Calculated properties

- interstitial O near the interface of amorphous ZrO2 on amorphous Al2O3, 0.2 Å into the amorphous Al2O3 from interface 2, bonded to 1 Al + 1 O + 2 Zr at charge 0, bonded to 1 Al + 2 Zr at charge -2: DFT (r2SCAN) (remark: one site in one model; a metastable level in HSE06; not converged with the cell's size; the same calculation in HSE06 missed its lab check) (-1/-2) charge transition level above the VBM of amorphous ZrO2 1.15 eV